dreyerite (BiVO4) by DFT-PBE -> energy relative to the I41/a structure -22.33 meV/atom
ZnNi2O4 in Fd-3m, #227 by PET-OMat-S (machine-learned potential) -> energy relative to the I41/a structure 6.15 meV/atom
ordered Hf0.5Zr0.5O2 in R-3m, #166 by DFT (r2SCAN) -> energy relative to the I41/a structure 30.86 meV/atom
MgCu2O4 in I41/amd, #141 by MACE-MPA-0 (machine-learned potential) -> energy relative to the I41/a structure 10.15 meV/atom